At the MACE-MPA-0 (machine-learned potential) level, Mg3SSeTe [Imm2, orthorhombic] (remark: without LO-TO splitting) shows a highest-frequency Γ mode without LO–TO splitting of 313 1/cm.